Computed values

Pt/Rh(111) (single adatom, 1.5% biaxial tensile strain) | DFT-PBEsol | adatom–Rh bond length (shortest) at the most stable site 2.53 Å | zad − z_top(clean) at the lowest-energy site 1.99 Å | Bader charge at the preferred adsorption site -0.22 e | adatom local spin magnetic moment, magnitude, by Hirshfeld analysis at the energetically most favourable site 0.00 Bohr magnetons | hcp-hollow energy minus fcc-hollow energy 0.038 eV